First-principles data

1. clean RuAl(110), ordered monolayer of the thiol C6H6S (R-SH → RS* + ½ H2, R = phenyl): rev-vdW-DF2 (remark: not checked against measurements; r2SCAN+rVV10's magnetism here may be an artefact; a small difference, which magnifies errors; at one density or more, a ring has leant over, and binds through its carbons) differential reaction energy per molecule from 3.19 to 3.99 molecules/nm² (negative = favorable) -1.4 eV